{"compound": "tetragonal Fe4CoPt3", "space_group": "P4/mmm, tetragonal", "method": "r2SCAN", "total magnetic moment per atom [μ_B/atom]": 1.93}
{"compound": "tetragonal Rb2MgBr4", "space_group": "I4/mmm, tetragonal", "method": "r2SCAN+rVV10", "total magnetic moment per atom [μ_B/atom]": 0.00}
{"compound": "NaIrO2", "space_group": "R-3m", "method": "r2SCANh", "total magnetic moment per atom [μ_B/atom]": 0.00}
{"compound": "Zn2TiO3", "space_group": "P-6m2", "method": "r2SCAN+U", "total magnetic moment per atom [μ_B/atom]": 0.00}